## delafossite-type NdCuO2, compare: mixture
LDA against the same mixture results
energy in LDA above the mixture of its competing phases: 75 meV per atom

## LaIrSb (space group Pnma, no. 62), compare: mixture
LDA against the same mixture results
energy in LDA above the mixture of its competing phases: 8 meV per atom

## TaSiSb (space group P4/nmm, no. 129), compare: mixture
LDA against the same mixture results
energy in LDA above the mixture of its competing phases: 24 meV per atom

## Ni2Sb (space group Pnma, no. 62), compare: mixture
LDA against the same mixture results
energy in LDA above the mixture of its competing phases: 108 meV per atom

## Hf5GaGe3 (space group P6_3/mcm, no. 193), compare: mixture
LDA against the same mixture results
energy in LDA above the mixture of its competing phases: 29 meV per atom

## BaBeSi (space group P6_3/mmc, no. 194), compare: mixture
LDA against the same mixture results
energy in LDA above the mixture of its competing phases: 152 meV per atom